H-terminated Ge(100)-(2×1) (one H per dimer atom), etch step (*Ge)2GeH2 → the surface without it + GeH2(g) (GeH2 leaving; once the site has reacted with 1 H2), simulation box with 1.28 nm² in-plane area; HSE06-D3(BJ)//r²SCAN+rVV10 with a ωB97M-V cluster correction (remark: r2SCAN+rVV10 missed its lab check on barriers; a lower path may exist; no saddle was found); activation barrier: 4.14 eV
OH/Si(111) at 1 ML coverage (one OH on every topmost Si), etch step (*Si)3Si(OH) + HCl(g) → (*Si)2SiCl(OH) + *SiH (HCl breaking the Si-Si back bond), simulation box with 1.15 nm² in-plane area; RPBE//r²SCAN+rVV10 (remark: r2SCAN+rVV10 missed its lab check on barriers; a higher saddle may lie on the way; a lower path may exist; the saddle covers only a later part of the step); activation barrier (from the adsorbed state): 1.64 eV; transition-state energy (relative to the separated reactants): 1.60 eV
hydroxylated monoclinic HfO2(-111), with 2.3 terminal OH and 2.3 bridging OH per nm², reaction O-H* + ZrI4 → O-ZrI3* + HI (first ligand exchange), 1.31 nm² cell; r²SCAN+rVV10 (remark: this method missed its lab check on barriers; other bonds change too); activation barrier (from the start of the path): 1.14 eV; transition-state energy (relative to the separated reactants): -1.70 eV; reverse barrier (from an intermediate): 1.43 eV; overall barrier (largest rise from any state to a later one, desorption included): 1.36 eV
β-Si3N4(0001) functionalized with 6.0 NH2 and 6.0 NH per square nanometer, reaction N-H* + Si(OMe)4 → N-Si(OMe)3* + MeOH (first ligand exchange), simulation box cross-sectional area: 1.50 nm2; RPBE//r²SCAN+rVV10 (remark: r2SCAN+rVV10 missed its lab check on barriers; a higher saddle may lie on the way); activation barrier (from the adsorbed state): 1.65 eV; transition-state energy (relative to the separated reactants): 1.90 eV; reverse barrier (from the adsorbed products): 0.77 eV; overall barrier (largest rise from any state to a later one, desorption included): 1.90 eV
amorphous SiO2 with 4.1 F per nm², etch step (*O)2SiF2 + HF(g) + HF(g) → (*O)SiF3 + *OH + HF(g) (HF breaking the Si-O back bond, with a second HF as the proton's relay; once the site has reacted with 1 HF), at the Si that starts bonded to F at 1.56, F at 1.57, O at 1.60 and O at 1.60 Å, whose 1.60 Å bond breaks, 1.45 nm² cell; rev-vdW-DF2//r²SCAN+rVV10 (remark: r2SCAN+rVV10 missed its lab check on barriers; a higher saddle may lie on the way; one patch of a glass that a learned potential made; one site of one small amorphous model; the surface is metastable, as it has a lower form); activation barrier (from the adsorbed state): 0.80 eV; transition-state energy (relative to the separated reactants): 0.01 eV; reverse barrier (from the adsorbed products): 1.02 eV
Si0.5Ge0.5(100)-(2×1), with one Cl on each dimer atom, etch step (*Ge)GeCl3 → *GeCl + GeCl2(g) (GeCl2 leaving; once the site has reacted with 2 HCl), at the Ge that starts bonded to Cl at 2.15, Cl at 2.15, Cl at 2.16 and Ge at 2.49 Å, whose 2.15 Å bond breaks, whose 2.49 Å bond breaks, 1.22 nm² cell; r²SCAN+rVV10 (remark: this method missed its lab check on barriers; includes the strain of a crowded layer; one random arrangement of the alloy); activation barrier: 1.00 eV
H-covered In0.5Ga0.5P(001), 2×2 reconstructed, reaction SiH4(g) + H* → SiH3* + H2(g) (exchange with a surface group; the molecule's H atom bonds to the surface group's H atom, and the rest of the molecule stays on the surface) at a surface P atom, one H per dimer, 1.28 nm² cell; HSE06-D3(BJ)//r²SCAN+rVV10 (remark: not checked against measurements; one random arrangement of the alloy); activation barrier (from the adsorbed state): 1.35 eV; transition-state energy (relative to the separated reactants): 0.96 eV; overall barrier (largest rise from any state to a later one, desorption included): 1.35 eV
bare Ti(0001), reaction WCl5 → WCl4* + Cl* (dissociative adsorption), 1.19 nm² cell; r²SCAN+rVV10 (remark: this method missed its lab check on barriers; no saddle was found; r2SCAN+rVV10's magnetism here may be an artefact; the barrier from the intact adsorbed state is unknown); activation barrier (from the start of the path): 0.00 eV